Computed values

Sr2SiGeH12 (space group #166) was studied in HSE06 (remark: doubtful: the cell and its end members may not have kept one structure), where its energy of mixing ΔE_mix (reference states: SrGeH6 and SrSiH6, both in space group R-3m) equals 0.913 meV atom⁻¹.